Relaxed structures from a DFT study of these cases, among others:
- a bilayer of WSiGeN4 (N-Si-N-W-N-Ge-N from the bottom) in AbBcBbA BaAcAaB stacking; sites lettered from the bottom, anions in capitals
- a bilayer of WSiGeN4 (N-Si-N-W-N-Ge-N from the bottom) in AbBcBbA CbBaBbC stacking; sites lettered from the bottom, anions in capitals
- a bilayer of WSiGeN4 (N-Si-N-W-N-Ge-N from the bottom) midway between AbBcBbA BaAcAaB and AbBcBbA CbBaBbC stacking; sites lettered from the bottom, anions in capitals
- a bilayer of WSiGeN4 (N-Si-N-W-N-Ge-N from the bottom) in AbBcBbA AcCbCcA stacking; sites lettered from the bottom, anions in capitals
- a bilayer of WSiGeN4 (N-Si-N-W-N-Ge-N from the bottom) sliding from AbBcBbA BaAcAaB to AbBcBbA CbBaBbC stacking; sites lettered from the bottom, anions in capitals
- a bilayer of WSiGeN4 (N-Si-N-W-N-Ge-N from the bottom) with its upper layer shifted 1/6 of the cell's long diagonal from AbBcBbA AcCbCcA stacking; sites lettered from the bottom, anions in capitals
- a bilayer of WSiGeN4 (N-Si-N-W-N-Ge-N from the bottom) with its upper layer shifted 5/12 of the cell's long diagonal from AbBcBbA AcCbCcA stacking; sites lettered from the bottom, anions in capitals
- a bilayer of WSiGeN4 (N-Si-N-W-N-Ge-N from the bottom) with its upper layer shifted 7/12 of the cell's long diagonal from AbBcBbA AcCbCcA stacking; sites lettered from the bottom, anions in capitals

They can include metastable forms, forms that only their symmetry keeps from distorting, and reference structures, such as a clean host or a free molecule. Many lattices were held, and may come from another functional.

A free-standing sheet (2 Ge, 8 N, 2 Si and 2 W atoms), relaxed in r2SCAN+rVV10:
14
Lattice="2.5501 -1.4723 0 2.5501 1.4723 0 0 0 32" pbc="T T F"
N 0 0 7.115
Si 1.7 0 7.588
N 1.7 0 9.325
W 3.4 0 10.566
N 1.7 0 11.801
Ge 1.7 0 13.652
N 0 0 14.276
N 0 0 17.725
Si 3.4 0 18.196
N 3.4 0 19.933
W 1.7 0 21.173
N 3.4 0 22.409
Ge 3.4 0 24.26
N 0 0 24.885

A free-standing sheet (2 Ge, 8 N, 2 Si and 2 W atoms), relaxed in r2SCAN+rVV10 with the layers' lateral shift held:
14
Lattice="2.5501 -1.4723 0 2.5501 1.4723 0 0 0 32" pbc="T T F"
N 0.015 0 7.253
Si 1.715 0 7.726
N 1.708 0 9.463
W 3.406 0 10.704
N 1.703 0 11.94
Ge 1.677 0 13.791
N 5.076 0 14.413
N 0.867 0 17.587
Si 4.265 0 18.057
N 4.251 0 19.794
W 2.548 0 21.034
N 4.246 0 22.271
Ge 4.237 0 24.122
N 0.837 0 24.747

A free-standing sheet (2 Ge, 8 N, 2 Si and 2 W atoms), relaxed in r2SCAN+rVV10:
14
Lattice="2.5501 -1.4723 0 2.5501 1.4723 0 0 0 32" pbc="T T F"
N 0 0 7.429
Si 1.7 0 7.902
N 1.7 0 9.639
W 3.4 0 10.879
N 1.7 0 12.115
Ge 1.7 0 13.966
N 0 0 14.585
N 1.7 0 17.414
Si 0 0 17.882
N 0 0 19.619
W 3.4 0 20.86
N 0 0 22.096
Ge 0 0 23.947
N 1.7 0 24.572

A free-standing sheet (2 Ge, 8 N, 2 Si and 2 W atoms), relaxed in r2SCAN+rVV10 with the layers' lateral shift held:
14
Lattice="2.5501 -1.4723 0 2.5501 1.4723 0 0 0 32" pbc="T T F"
N 5.09 0 7.388
Si 1.69 0 7.861
N 1.694 0 9.598
W 3.396 0 10.839
N 1.698 0 12.075
Ge 1.716 0 13.926
N 0.016 0 14.546
N 2.112 0 17.453
Si 0.413 0 17.922
N 0.424 0 19.659
W 3.827 0 20.9
N 0.428 0 22.136
Ge 0.436 0 23.987
N 2.136 0 24.612

A free-standing sheet (2 Ge, 8 N, 2 Si and 2 W atoms), relaxed in r2SCAN+rVV10 with the layers' lateral shift held:
14
Lattice="2.5501 -1.4723 0 2.5501 1.4723 0 0 0 32" pbc="T T F"
N 5.094 0 7.332
Si 1.694 0 7.805
N 1.696 0 9.542
W 3.397 0 10.782
N 1.698 0 12.018
Ge 1.711 0 13.868
N 0.01 0 14.491
N 2.542 0 17.509
Si 0.842 0 17.98
N 0.85 0 19.716
W 4.251 0 20.956
N 0.852 0 22.192
Ge 0.857 0 24.043
N 2.557 0 24.668

A free-standing sheet (2 Ge, 8 N, 2 Si and 2 W atoms), relaxed in r2SCAN+rVV10 with the layers' lateral shift held:
14
Lattice="2.5501 -1.4723 0 2.5501 1.4723 0 0 0 32" pbc="T T F"
N 5.1 0 7.316
Si 1.699 0 7.788
N 1.7 0 9.525
W 3.4 0 10.766
N 1.7 0 12.002
Ge 1.702 0 13.852
N 0.001 0 14.476
N 2.974 0 17.524
Si 1.274 0 17.996
N 1.275 0 19.732
W 4.675 0 20.973
N 1.275 0 22.209
Ge 1.276 0 24.06
N 2.976 0 24.684

A free-standing sheet (2 Ge, 8 N, 2 Si and 2 W atoms), relaxed in r2SCAN+rVV10:
14
Lattice="2.5501 -1.4723 0 2.5501 1.4723 0 0 0 32" pbc="T T F"
N 0 0 7.323
Si 1.7 0 7.795
N 1.7 0 9.532
W 3.4 0 10.773
N 1.7 0 12.008
Ge 1.7 0 13.859
N 0 0 14.483
N 3.4 0 17.518
Si 1.7 0 17.989
N 1.7 0 19.726
W 0 0 20.966
N 1.7 0 22.202
Ge 1.7 0 24.053
N 3.4 0 24.677

A free-standing sheet (2 Ge, 8 N, 2 Si and 2 W atoms), relaxed in r2SCAN+rVV10 with the layers' lateral shift held:
14
Lattice="2.5501 -1.4723 0 2.5501 1.4723 0 0 0 32" pbc="T T F"
N 5.093 0 7.229
Si 1.693 0 7.702
N 1.696 0 9.439
W 3.397 0 10.679
N 1.699 0 11.915
Ge 1.711 0 13.766
N 0.012 0 14.389
N 4.24 0 17.611
Si 2.541 0 18.082
N 2.549 0 19.819
W 0.851 0 21.059
N 2.552 0 22.295
Ge 2.559 0 24.146
N 4.259 0 24.771

A free-standing sheet (2 Ge, 8 N, 2 Si and 2 W atoms), relaxed in rev-vdW-DF2:
14
Lattice="2.5625 -1.4794 0 2.5625 1.4794 0 0 0 32" pbc="T T F"
N 0 0 7.068
Si 1.708 0 7.546
N 1.708 0 9.294
W 3.417 0 10.535
N 1.708 0 11.77
Ge 1.708 0 13.635
N 0 0 14.274
N 0 0 17.727
Si 3.417 0 18.204
N 3.417 0 19.952
W 1.708 0 21.192
N 3.417 0 22.428
Ge 3.417 0 24.293
N 0 0 24.931

A free-standing sheet (2 Ge, 8 N, 2 Si and 2 W atoms), relaxed in rev-vdW-DF2 with the layers' lateral shift held:
14
Lattice="2.5625 -1.4794 0 2.5625 1.4794 0 0 0 32" pbc="T T F"
N 0.013 0 7.2
Si 1.721 0 7.678
N 1.715 0 9.425
W 3.422 0 10.666
N 1.711 0 11.902
Ge 1.689 0 13.766
N 5.104 0 14.404
N 0.87 0 17.597
Si 4.285 0 18.073
N 4.272 0 19.821
W 2.561 0 21.061
N 4.267 0 22.297
Ge 4.258 0 24.162
N 0.841 0 24.8

A free-standing sheet (2 Ge, 8 N, 2 Si and 2 W atoms), relaxed in rev-vdW-DF2:
14
Lattice="2.5625 -1.4794 0 2.5625 1.4794 0 0 0 32" pbc="T T F"
N 0 0 7.378
Si 1.708 0 7.856
N 1.708 0 9.604
W 3.417 0 10.844
N 1.708 0 12.08
Ge 1.708 0 13.944
N 0 0 14.579
N 1.708 0 17.421
Si 0 0 17.895
N 0 0 19.643
W 3.417 0 20.883
N 0 0 22.119
Ge 0 0 23.984
N 1.708 0 24.622

A free-standing sheet (2 Ge, 8 N, 2 Si and 2 W atoms), relaxed in rev-vdW-DF2 with the layers' lateral shift held:
14
Lattice="2.5625 -1.4794 0 2.5625 1.4794 0 0 0 32" pbc="T T F"
N 5.115 0 7.336
Si 1.698 0 7.814
N 1.703 0 9.562
W 3.413 0 10.802
N 1.706 0 12.038
Ge 1.724 0 13.903
N 0.016 0 14.539
N 2.123 0 17.461
Si 0.415 0 17.937
N 0.427 0 19.685
W 3.845 0 20.925
N 0.43 0 22.161
Ge 0.437 0 24.026
N 2.146 0 24.664

A free-standing sheet (2 Ge, 8 N, 2 Si and 2 W atoms), relaxed in rev-vdW-DF2 with the layers' lateral shift held:
14
Lattice="2.5625 -1.4794 0 2.5625 1.4794 0 0 0 32" pbc="T T F"
N 5.118 0 7.277
Si 1.702 0 7.755
N 1.704 0 9.503
W 3.414 0 10.743
N 1.707 0 11.979
Ge 1.719 0 13.844
N 0.011 0 14.481
N 2.555 0 17.519
Si 0.846 0 17.996
N 0.854 0 19.744
W 4.272 0 20.984
N 0.856 0 22.22
Ge 0.861 0 24.085
N 2.569 0 24.723

A free-standing sheet (2 Ge, 8 N, 2 Si and 2 W atoms), relaxed in rev-vdW-DF2 with the layers' lateral shift held:
14
Lattice="2.5625 -1.4794 0 2.5625 1.4794 0 0 0 32" pbc="T T F"
N 5.124 0 7.252
Si 1.707 0 7.73
N 1.708 0 9.477
W 3.416 0 10.718
N 1.708 0 11.954
Ge 1.71 0 13.818
N 0.001 0 14.457
N 2.989 0 17.544
Si 1.28 0 18.021
N 1.281 0 19.769
W 4.698 0 21.009
N 1.282 0 22.245
Ge 1.282 0 24.11
N 2.99 0 24.748

A free-standing sheet (2 Ge, 8 N, 2 Si and 2 W atoms), relaxed in rev-vdW-DF2:
14
Lattice="2.5625 -1.4794 0 2.5625 1.4794 0 0 0 32" pbc="T T F"
N 0 0 7.258
Si 1.708 0 7.736
N 1.708 0 9.484
W 3.417 0 10.724
N 1.708 0 11.96
Ge 1.708 0 13.824
N 0 0 14.464
N 3.417 0 17.537
Si 1.708 0 18.015
N 1.708 0 19.763
W 0 0 21.003
N 1.708 0 22.239
Ge 1.708 0 24.104
N 3.417 0 24.742

A free-standing sheet (2 Ge, 8 N, 2 Si and 2 W atoms), relaxed in rev-vdW-DF2 with the layers' lateral shift held:
14
Lattice="2.5625 -1.4794 0 2.5625 1.4794 0 0 0 32" pbc="T T F"
N 5.118 0 7.166
Si 1.702 0 7.644
N 1.705 0 9.392
W 3.414 0 10.632
N 1.707 0 11.868
Ge 1.718 0 13.732
N 0.011 0 14.371
N 4.262 0 17.63
Si 2.555 0 18.107
N 2.562 0 19.855
W 0.855 0 21.095
N 2.564 0 22.331
Ge 2.57 0 24.196
N 4.278 0 24.834

A free-standing sheet (2 Ge, 8 N, 2 Si and 2 W atoms), relaxed in optB86b-vdW:
14
Lattice="2.5612 -1.4787 0 2.5612 1.4787 0 0 0 32" pbc="T T F"
N 0 0 7.074
Si 1.707 0 7.554
N 1.707 0 9.303
W 3.415 0 10.544
N 1.707 0 11.78
Ge 1.707 0 13.643
N 0 0 14.284
N 0 0 17.717
Si 3.415 0 18.197
N 3.415 0 19.945
W 1.707 0 21.186
N 3.415 0 22.422
Ge 3.415 0 24.286
N 0 0 24.926

A free-standing sheet (2 Ge, 8 N, 2 Si and 2 W atoms), relaxed in optB86b-vdW with the layers' lateral shift held:
14
Lattice="2.5612 -1.4787 0 2.5612 1.4787 0 0 0 32" pbc="T T F"
N 0.013 0 7.203
Si 1.721 0 7.683
N 1.715 0 9.431
W 3.42 0 10.672
N 1.71 0 11.909
Ge 1.687 0 13.772
N 5.101 0 14.412
N 0.87 0 17.589
Si 4.284 0 18.069
N 4.27 0 19.817
W 2.559 0 21.058
N 4.265 0 22.294
Ge 4.255 0 24.158
N 0.84 0 24.797

A free-standing sheet (2 Ge, 8 N, 2 Si and 2 W atoms), relaxed in optB86b-vdW:
14
Lattice="2.5612 -1.4787 0 2.5612 1.4787 0 0 0 32" pbc="T T F"
N 0 0 7.379
Si 1.707 0 7.86
N 1.707 0 9.608
W 3.415 0 10.849
N 1.707 0 12.085
Ge 1.707 0 13.948
N 0 0 14.584
N 1.707 0 17.415
Si 0 0 17.892
N 0 0 19.641
W 3.415 0 20.881
N 0 0 22.118
Ge 0 0 23.981
N 1.707 0 24.621

A free-standing sheet (2 Ge, 8 N, 2 Si and 2 W atoms), relaxed in optB86b-vdW with the layers' lateral shift held:
14
Lattice="2.5612 -1.4787 0 2.5612 1.4787 0 0 0 32" pbc="T T F"
N 5.112 0 7.338
Si 1.697 0 7.819
N 1.702 0 9.567
W 3.411 0 10.808
N 1.705 0 12.045
Ge 1.724 0 13.908
N 0.017 0 14.545
N 2.122 0 17.455
Si 0.415 0 17.933
N 0.426 0 19.681
W 3.843 0 20.922
N 0.43 0 22.158
Ge 0.437 0 24.022
N 2.145 0 24.662

A free-standing sheet (2 Ge, 8 N, 2 Si and 2 W atoms), relaxed in optB86b-vdW with the layers' lateral shift held:
14
Lattice="2.5612 -1.4787 0 2.5612 1.4787 0 0 0 32" pbc="T T F"
N 5.116 0 7.279
Si 1.701 0 7.76
N 1.704 0 9.508
W 3.412 0 10.749
N 1.706 0 11.985
Ge 1.718 0 13.848
N 0.011 0 14.488
N 2.553 0 17.512
Si 0.846 0 17.992
N 0.854 0 19.74
W 4.27 0 20.981
N 0.856 0 22.217
Ge 0.86 0 24.081
N 2.568 0 24.72

A free-standing sheet (2 Ge, 8 N, 2 Si and 2 W atoms), relaxed in optB86b-vdW with the layers' lateral shift held:
14
Lattice="2.5612 -1.4787 0 2.5612 1.4787 0 0 0 32" pbc="T T F"
N 5.122 0 7.256
Si 1.707 0 7.737
N 1.707 0 9.485
W 3.414 0 10.726
N 1.707 0 11.962
Ge 1.709 0 13.825
N 0.001 0 14.466
N 2.987 0 17.534
Si 1.279 0 18.015
N 1.281 0 19.763
W 4.696 0 21.004
N 1.281 0 22.24
Ge 1.281 0 24.104
N 2.989 0 24.744

A free-standing sheet (2 Ge, 8 N, 2 Si and 2 W atoms), relaxed in optB86b-vdW:
14
Lattice="2.5612 -1.4787 0 2.5612 1.4787 0 0 0 32" pbc="T T F"
N 0 0 7.266
Si 1.707 0 7.746
N 1.707 0 9.495
W 3.415 0 10.735
N 1.707 0 11.972
Ge 1.707 0 13.835
N 0 0 14.476
N 3.415 0 17.524
Si 1.707 0 18.006
N 1.707 0 19.754
W 0 0 20.994
N 1.707 0 22.231
Ge 1.707 0 24.094
N 3.415 0 24.734

A free-standing sheet (2 Ge, 8 N, 2 Si and 2 W atoms), relaxed in optB86b-vdW with the layers' lateral shift held:
14
Lattice="2.5612 -1.4787 0 2.5612 1.4787 0 0 0 32" pbc="T T F"
N 5.115 0 7.171
Si 1.7 0 7.652
N 1.704 0 9.4
W 3.412 0 10.641
N 1.706 0 11.877
Ge 1.718 0 13.74
N 0.012 0 14.381
N 4.259 0 17.62
Si 2.553 0 18.1
N 2.56 0 19.848
W 0.854 0 21.089
N 2.563 0 22.325
Ge 2.569 0 24.189
N 4.276 0 24.829

A free-standing sheet (2 Ge, 8 N, 2 Si and 2 W atoms), relaxed in LDA:
14
Lattice="2.5396 -1.4662 0 2.5396 1.4662 0 0 0 32" pbc="T T F"
N 0 0 7.093
Si 1.693 0 7.564
N 1.693 0 9.299
W 3.386 0 10.525
N 1.693 0 11.748
Ge 1.693 0 13.594
N 0 0 14.214
N 0 0 17.786
Si 3.386 0 18.257
N 3.386 0 19.992
W 1.693 0 21.218
N 3.386 0 22.441
Ge 3.386 0 24.286
N 0 0 24.907

A free-standing sheet (2 Ge, 8 N, 2 Si and 2 W atoms), relaxed in LDA with the layers' lateral shift held:
14
Lattice="2.5396 -1.4662 0 2.5396 1.4662 0 0 0 32" pbc="T T F"
N 0.01 0 7.261
Si 1.703 0 7.732
N 1.698 0 9.467
W 3.39 0 10.693
N 1.695 0 11.916
Ge 1.678 0 13.762
N 5.063 0 14.382
N 0.859 0 17.618
Si 4.244 0 18.088
N 4.233 0 19.823
W 2.538 0 21.049
N 4.23 0 22.272
Ge 4.222 0 24.118
N 0.836 0 24.738

A free-standing sheet (2 Ge, 8 N, 2 Si and 2 W atoms), relaxed in LDA:
14
Lattice="2.5396 -1.4662 0 2.5396 1.4662 0 0 0 32" pbc="T T F"
N 0 0 7.495
Si 1.693 0 7.966
N 1.693 0 9.701
W 3.386 0 10.927
N 1.693 0 12.15
Ge 1.693 0 13.996
N 0 0 14.612
N 1.693 0 17.388
Si 0 0 17.854
N 0 0 19.589
W 3.386 0 20.816
N 0 0 22.038
Ge 0 0 23.884
N 1.693 0 24.504

A free-standing sheet (2 Ge, 8 N, 2 Si and 2 W atoms), relaxed in LDA with the layers' lateral shift held:
14
Lattice="2.5396 -1.4662 0 2.5396 1.4662 0 0 0 32" pbc="T T F"
N 5.068 0 7.443
Si 1.682 0 7.913
N 1.687 0 9.649
W 3.382 0 10.875
N 1.691 0 12.098
Ge 1.71 0 13.943
N 0.018 0 14.561
N 2.103 0 17.439
Si 0.41 0 17.907
N 0.423 0 19.642
W 3.811 0 20.868
N 0.426 0 22.091
Ge 0.435 0 23.937
N 2.128 0 24.557

A free-standing sheet (2 Ge, 8 N, 2 Si and 2 W atoms), relaxed in LDA with the layers' lateral shift held:
14
Lattice="2.5396 -1.4662 0 2.5396 1.4662 0 0 0 32" pbc="T T F"
N 5.072 0 7.357
Si 1.686 0 7.828
N 1.689 0 9.563
W 3.383 0 10.789
N 1.691 0 12.012
Ge 1.704 0 13.858
N 0.011 0 14.478
N 2.531 0 17.523
Si 0.838 0 17.992
N 0.846 0 19.727
W 4.234 0 20.953
N 0.848 0 22.176
Ge 0.853 0 24.022
N 2.546 0 24.642

A free-standing sheet (2 Ge, 8 N, 2 Si and 2 W atoms), relaxed in LDA with the layers' lateral shift held:
14
Lattice="2.5396 -1.4662 0 2.5396 1.4662 0 0 0 32" pbc="T T F"
N 5.078 0 7.322
Si 1.692 0 7.793
N 1.692 0 9.528
W 3.385 0 10.754
N 1.693 0 11.977
Ge 1.696 0 13.822
N 0.002 0 14.443
N 2.961 0 17.557
Si 1.268 0 18.028
N 1.27 0 19.763
W 4.656 0 20.989
N 1.27 0 22.212
Ge 1.271 0 24.057
N 2.964 0 24.678

A free-standing sheet (2 Ge, 8 N, 2 Si and 2 W atoms), relaxed in LDA:
14
Lattice="2.5396 -1.4662 0 2.5396 1.4662 0 0 0 32" pbc="T T F"
N 0 0 7.326
Si 1.693 0 7.797
N 1.693 0 9.532
W 3.386 0 10.758
N 1.693 0 11.981
Ge 1.693 0 13.826
N 0 0 14.447
N 3.386 0 17.553
Si 1.693 0 18.024
N 1.693 0 19.759
W 0 0 20.985
N 1.693 0 22.208
Ge 1.693 0 24.053
N 3.386 0 24.674

A free-standing sheet (2 Ge, 8 N, 2 Si and 2 W atoms), relaxed in LDA with the layers' lateral shift held:
14
Lattice="2.5396 -1.4662 0 2.5396 1.4662 0 0 0 32" pbc="T T F"
N 5.075 0 7.211
Si 1.689 0 7.682
N 1.691 0 9.417
W 3.385 0 10.643
N 1.692 0 11.866
Ge 1.699 0 13.711
N 0.007 0 14.332
N 4.227 0 17.669
Si 2.535 0 18.139
N 2.539 0 19.874
W 0.847 0 21.1
N 2.541 0 22.323
Ge 2.544 0 24.169
N 4.237 0 24.789

A free-standing sheet (2 Ge, 8 N, 2 Si and 2 W atoms), relaxed in r2SCAN+rVV10 with the layers' lateral shift held:
14
Lattice="2.5501 -1.4723 0 2.5501 1.4723 0 0 0 32" pbc="T T F"
N 2.544 1.461 7.292
Si 1.694 -0.012 7.765
N 1.697 -0.007 9.502
W 3.398 -0.005 10.742
N 1.699 -0.002 11.978
Ge 1.71 0.018 13.829
N 2.559 -1.453 14.452
N 2.544 0.355 17.548
Si 0.845 0.357 18.019
N 0.85 0.367 19.756
W 4.251 0.369 20.996
N 0.852 0.371 22.232
Ge 0.854 0.378 24.083
N 2.554 0.378 24.708
